Computed values

When double perovskite La2LiO6Ru is calculated with r2SCAN meta-GGA (remark: not the ground state), the computed band gap is 1.00 eV.